According to HSE06 on r2SCAN geometries, an O atom (bonded to 3 In; 3.91 Å from the defect) (the higher in coupling of 2 such) at interstitial H (charge -1; as a hydroxyl; nearest metals In at 2.5 Å, In at 2.6 Å, In at 2.6 Å, In at 2.8 Å and In at 2.9 Å) in amorphous In-Zn oxide (In:Zn = 5:1) (remark: such values missed their lab check; a learned potential made the glass; it may ionize in a larger cell; metals trap two of the electrons, and in HSE06 such forms are almost never as stable as charge +1) has a ¹⁷O QCC (C_Q) of 5.80 MHz. At the r2SCAN with semicore states level, an O atom (bonded to 1 Ga and 3 Zn at 1.90 to 2.09 Å) in non-crystalline In–Ga–Zn oxide with [In]:[Ga]:[Zn] = 1:3:6 (pristine, quenched model 5) (remark: such values missed their lab check; a learned potential made the glass; the sign means little, as η is near 1) shows a ¹⁷O QCC (C_Q) of 2.60 MHz. According to r²SCAN, an O atom (bonded to 2 In and 2 Zn; 3.38 Å from the defect) at an O vacancy (charge +2; the missing O was bonded to 3 In and 1 Ga; nearest metals In at 2.0 Å, In at 2.2 Å, Ga at 2.4 Å, In at 2.8 Å and Zn at 3.6 Å) in underdense amorphous InGaZnO4 of density 4.75 g/cm³ (remark: such values missed their lab check; a learned potential made the glass; includes a lasting rearrangement of the glass) has a ¹⁷O QCC (C_Q) of 3.62 MHz and an asymmetry parameter η of the electric field gradient tensor of 0.11. According to LAK on r2SCAN geometries, an O atom (bonded to 2 In and 1 Ga; 3.26 Å from the defect) at an O vacancy (charge 0; the missing O was bonded to 3 In and 1 Ga; nearest metals In at 1.7 Å, In at 2.3 Å, Ga at 2.5 Å, Ga at 2.8 Å and In at 2.8 Å) in non-crystalline In–Ga–Zn oxide with [In]:[Ga]:[Zn] = 2:3:1 (remark: such values missed their lab check; a learned potential made the glass) has a ¹⁷O QCC (C_Q) of 4.73 MHz. According to LAK on r2SCAN geometries, an O atom (bonded to 4 In; 2.81 Å from the defect) at an O vacancy holding one H (charge +1; as H on metal; the missing O was bonded to 3 In and 1 Zn; nearest metals In at 1.9 Å, In at 2.3 Å, In at 2.3 Å, Zn at 2.7 Å and In at 3.3 Å) in amorphous oxide of In and Zn in the atomic ratio 2:1 (remark: such values missed their lab check; a learned potential made the glass; the sign means little, as η is near 1) has a ¹⁷O QCC (C_Q) of -0.77 MHz. According to r²SCAN, an O atom (neighbours Ga at 1.80 Å (which has 4 O), Ga at 1.89 Å (3 O), Zn at 1.95 Å (5 O); 3.0 Å from the defect) at an O vacancy with one H 3.2 Å away (charge -1; as H on metal; the missing O was bonded to 1 In, 1 Ga and 2 Zn; the metals nearest to the vacant site are Ga at 1.5 Å, In at 1.9 Å, Zn at 2.2 Å, In at 3.0 Å and In at 3.6 Å) in amorphous In-Ga-Zn oxide (In:Ga:Zn = 2:1:2) (remark: such values missed their lab check; a learned potential made the glass; metals trap two of the electrons, and in HSE06 such forms are almost never as stable as charge +1) has a ¹⁷O QCC (C_Q) of 4.92 MHz and an asymmetry parameter η of the electric field gradient tensor of 0.43. At the LAK on r2SCAN geometries level, an O atom (neighbours Ga at 1.81 Å (which has 4 O), Ga at 1.90 Å (3 O), Zn at 1.90 Å (4 O); 2.82 Å from the defect) at an O vacancy holding one H (charge -1; as H on metal; the missing O was bonded to 2 Ga and 1 Zn; nearest metals Ga at 1.6 Å, Zn at 1.8 Å, Ga at 3.1 Å, Zn at 3.4 Å and Ga at 3.5 Å) in amorphous oxide of Ga and Zn in the atomic ratio 2:1 (remark: such values missed their lab check; a learned potential made the glass; metals trap two of the electrons) shows a ¹⁷O QCC (C_Q) of 5.03 MHz and an asymmetry parameter η of the electric field gradient tensor of 0.07. At the r²SCAN level, an O atom (bonded to 2 In and 2 Zn; 3.92 Å from the defect) at an O vacancy with one H 3.1 Å away (charge -1; as H on metal; the missing O was bonded to 2 Ga and 1 Zn; the metals nearest to the vacant site are In at 1.8 Å, Zn at 2.1 Å, Ga at 2.7 Å, In at 3.0 Å and Ga at 3.1 Å) in non-crystalline In–Ga–Zn oxide with [In]:[Ga]:[Zn] = 1:1:2 (remark: such values missed their lab check; a learned potential made the glass; it may ionize in a larger cell; metals trap two of the electrons, and in HSE06 such forms are almost never as stable as charge +1) shows a ¹⁷O QCC (C_Q) of 1.03 MHz and an asymmetry parameter η of the electric field gradient tensor of 0.51. At the r²SCAN level, an O atom (of a hydroxyl; neighbours Zn at 2.04 Å (which has 4 O), Zn at 2.05 Å (4 O), In at 2.21 Å (6 O); H at 1.005 Å; 1.01 Å from the defect) at interstitial H (charge +1; as a hydroxyl; nearest metals Zn at 2.3 Å, Zn at 2.4 Å, In at 2.7 Å, Zn at 2.9 Å and Zn at 3.2 Å) in amorphous In-Zn oxide (In:Zn = 1:3) (remark: such values missed their lab check; a learned potential made the glass; includes a lasting rearrangement of the glass) shows a ¹⁷O QCC (C_Q) of -3.79 MHz and an asymmetry parameter η of the electric field gradient tensor of 0.49. At the HSE06 on r2SCAN geometries level, an O atom (bonded to 1 In, 1 Ga and 1 Zn; 3.45 Å from the defect) at interstitial H (charge +1; as a hydroxyl; nearest metals Ga at 2.4 Å, Ga at 2.4 Å, Ga at 2.7 Å, In at 3.1 Å and Ga at 3.1 Å) in non-crystalline In–Ga–Zn oxide with [In]:[Ga]:[Zn] = 1:4:1 (remark: such values missed their lab check; a learned potential made the glass) shows a ¹⁷O QCC (C_Q) of 5.16 MHz. According to LAK on r2SCAN geometries, an O atom (bonded to 1 In and 2 Ga; 2.71 Å from the defect) at an O vacancy (charge +2; the missing O was bonded to 1 In, 1 Ga and 1 Zn; nearest metals Ga at 2.1 Å, Zn at 2.1 Å, In at 2.2 Å, Ga at 3.1 Å and Ga at 3.3 Å) in non-crystalline In–Ga–Zn oxide with [In]:[Ga]:[Zn] = 3:2:1 (remark: such values missed their lab check; a learned potential made the glass) has a ¹⁷O QCC (C_Q) of 5.94 MHz. At the LAK on r2SCAN geometries level, an O atom (bonded to 2 Ga and 1 Zn at 1.80 to 1.98 Å) in amorphous oxide of Ga and Zn in the atomic ratio 1:1 (pristine, quenched model 4) (remark: such values missed their lab check; a learned potential made the glass) shows a ¹⁷O QCC (C_Q) of 4.14 MHz. At the LAK on r2SCAN geometries level, an O atom (bonded to 3 In and 1 Ga; 3.38 Å from the defect) at an O vacancy holding one H (charge -1; as H on metal; the missing O was bonded to 3 In and 1 Zn; nearest metals Zn at 1.7 Å, In at 1.9 Å, In at 2.0 Å, In at 2.4 Å and Ga at 3.7 Å) in amorphous In-Ga-Zn oxide (In:Ga:Zn = 2:1:1) (remark: such values missed their lab check; a learned potential made the glass; it may ionize in a larger cell; metals trap two of the electrons, and in HSE06 such forms are almost never as stable as charge +1) shows a ¹⁷O QCC (C_Q) of -1.96 MHz. At the LAK on r2SCAN geometries level, an O atom (bonded to 1 In and 2 Zn at 1.89 to 2.14 Å) in non-crystalline In–Ga–Zn oxide with [In]:[Ga]:[Zn] = 2:1:3 (pristine, quenched model 4) (remark: such values missed their lab check; a learned potential made the glass) shows a ¹⁷O QCC (C_Q) of 3.17 MHz. According to LAK on r2SCAN geometries, an O atom (bonded to 2 In and 1 Ga; 2.58 Å from the defect) at an O vacancy with one H 4.4 Å away (charge -1; as H on metal; the missing O was bonded to 3 In; the metals nearest to the vacant site are In at 1.5 Å, In at 2.2 Å, Ga at 2.5 Å, In at 2.7 Å and In at 3.5 Å) in non-crystalline In–Ga–Zn oxide with [In]:[Ga]:[Zn] = 3:1:2 (remark: such values missed their lab check; a learned potential made the glass; it may ionize in a larger cell; metals trap two of the electrons, and in HSE06 such forms are almost never as stable as charge +1; includes a lasting rearrangement of the glass) has a ¹⁷O QCC (C_Q) of 5.83 MHz. According to LAK on r2SCAN geometries, an O atom (bonded to 4 Zn; 3.29 Å from the defect) at an O vacancy (charge 0; the missing O was bonded to 1 In and 3 Zn; nearest metals In at 2.1 Å, Zn at 2.2 Å, Zn at 2.5 Å, Zn at 2.7 Å and Zn at 3.1 Å) in amorphous oxide of In and Zn in the atomic ratio 1:5 (remark: such values missed their lab check; a learned potential made the glass; it may ionize in a larger cell) has a ¹⁷O QCC (C_Q) of 2.40 MHz. According to LAK on r2SCAN geometries, an O atom (bonded to 2 In and 2 Zn; 3.45 Å from the defect) at interstitial H (charge -1; as H on metal; nearest metals In at 1.7 Å, Ga at 2.5 Å, Ga at 3.1 Å, Ga at 3.1 Å and In at 3.2 Å) in non-crystalline In–Ga–Zn oxide with [In]:[Ga]:[Zn] = 1:2:1 (remark: such values missed their lab check; a learned potential made the glass; usually not the lowest form at this charge; the sign means little, as η is near 1) has a ¹⁷O QCC (C_Q) of 1.88 MHz. At the HSE06 on r2SCAN geometries level, an O atom (bonded to 3 Ga and 1 Zn; 2.51 Å from the defect) at interstitial H (charge -1; as H on metal; nearest metals Ga at 1.6 Å, Zn at 2.2 Å, Zn at 2.8 Å, Ga at 2.9 Å and Ga at 3.0 Å) in amorphous oxide of Ga and Zn in the atomic ratio 5:1 (remark: such values missed their lab check; a learned potential made the glass; usually not the lowest form at this charge) shows a ¹⁷O QCC (C_Q) of 2.15 MHz. According to LAK on r2SCAN geometries, an O atom (bonded to 3 In at 2.10 to 2.16 Å) in amorphous oxide of In and Ga in the atomic ratio 3:1 (pristine, quenched model 6) (remark: such values missed their lab check; a learned potential made the glass) has a ¹⁷O QCC (C_Q) of 3.67 MHz. According to HSE06 on r2SCAN geometries, an O atom (bonded to 1 In and 2 Ga; 2.95 Å from the defect) at an O vacancy (charge 0; the missing O was bonded to 2 In and 1 Ga; nearest metals In at 1.4 Å, Ga at 1.8 Å, In at 2.9 Å, In at 3.3 Å and Zn at 3.5 Å) in amorphous In-Ga-Zn oxide (In:Ga:Zn = 3:1:1) (remark: such values missed their lab check; a learned potential made the glass; includes a lasting rearrangement of the glass; the sign means little, as η is near 1) has a ¹⁷O QCC (C_Q) of -3.02 MHz. According to LAK on r2SCAN geometries, an O atom (bonded to 1 In and 2 Ga; 3.09 Å from the defect) at an O vacancy holding two H (charge +2; as one H on metal and a hydroxyl; the missing O was bonded to 2 In and 1 Ga; nearest metals Ga at 1.9 Å, In at 2.7 Å, Ga at 3.0 Å, Ga at 3.2 Å and In at 3.4 Å) in amorphous oxide of In and Ga in the atomic ratio 1:2 (remark: such values missed their lab check; a learned potential made the glass) has a ¹⁷O QCC (C_Q) of -3.35 MHz. At the LAK on r2SCAN geometries level, an O atom (bonded to 3 Ga; 3.41 Å from the defect) at interstitial H (charge -1; as a hydroxyl; nearest metals Ga at 2.5 Å, Ga at 2.5 Å, Ga at 2.7 Å, Ga at 2.9 Å and Ga at 3.1 Å) in amorphous Ga2O3 (remark: such values missed their lab check; a learned potential made the glass; metals trap two of the electrons) shows a ¹⁷O QCC (C_Q) of 4.91 MHz. According to HSE06 on r2SCAN geometries, an O atom (bonded to 4 Zn; 2.85 Å from the defect) at an O vacancy holding one H (charge -1; as H on metal; the missing O was bonded to 1 Ga and 2 Zn; nearest metals Ga at 1.5 Å, Zn at 1.5 Å, Zn at 1.9 Å, Zn at 3.1 Å and Zn at 3.2 Å) in amorphous oxide of Ga and Zn in the atomic ratio 1:5 (remark: such values missed their lab check; a learned potential made the glass; it may ionize in a larger cell; metals trap two of the electrons, and in HSE06 such forms are almost never as stable as charge +1) has a ¹⁷O QCC (C_Q) of 5.01 MHz. According to LAK on r2SCAN geometries, an O atom (bonded to 1 In and 2 Ga at 1.84 to 2.15 Å) in amorphous oxide of In and Ga in the atomic ratio 1:1 (pristine, quenched model 5) (remark: such values missed their lab check; a learned potential made the glass) has a ¹⁷O QCC (C_Q) of 4.85 MHz.